Computed values

Crystal, Symmetry, System, Theory, Result
niobium nitride (Nb2N), "P-31m, trigonal", "Cd diffusing by the vacancy mechanism, on the Nb sublattice, in a pair with one Nb vacancy", r²SCAN, Bader charge of Cd (at the transition state) -0.01 e; magnetic moment of Cd (at the transition state) 0 μB; relaxation volume (at the transition state) 2.2 Å³; shortest Cd-N distance (at the transition state) 2.32 Å; shortest Cd-Nb distance (at the transition state) 2.77 Å
monoclinic HfO2, P21/c, "Cd on Hf's site, charge 0, atom: Cd with 6 O at 2.14 to 2.42 Å, part of the defect", r²SCAN, Bader charge of Cd (ground state) 1.34 e
one Cd atom on free-standing monolayer GaS with one S vacancy in the upper face, -, where it lands from below, r2SCAN+rVV10, Bader charge of Cd 0.04 e; Hirshfeld moment of Cd 0.00 μB; net spin moment 0.0 μB; shortest Cd-S distance 3.75 Å
zinc-blende CdTe, -, "substitutional Ta on the Cd site (Ta_Cd), charge +3, atom: Cd with 4 Te at 2.80 to 3.10 Å, 4.8 Å from the defect", r²SCAN, Bader charge of Cd (ground state) 0.60 e; change in the Bader charge of Cd (from the perfect crystal) 0.00 e